Computed values

Formula, Symmetry, System, measured, Theory, Remark, Conduction band minimum below the vacuum level [eV]
Ba3Cu2O5, -, "(010) thin film, film thickness ~8 Å, plane indexed on the ordered lattice, Pb replacing the outermost Ba atoms", -, r²SCAN, doubtful, 3.51
vanadium(V) oxide (V2O5), P21/c, "two-dimensional (2D) nanosheet, 1-layer-thick film", V2O5 (Pmmn): electron affinity = 6.46 eV, rVV10, -, 6.56
(100) ZrNbNO3 surface, P21, film 14.9 angstroms in thickness, -, OFR2, -, 4.07
lanthanum dititanate (La2Ti2O7), -, "(110) thin film, film thickness ~12 Å, plane indexed on the ordered lattice, S replacing the outermost O atoms", -, GGA-PBEsol, -, 3.38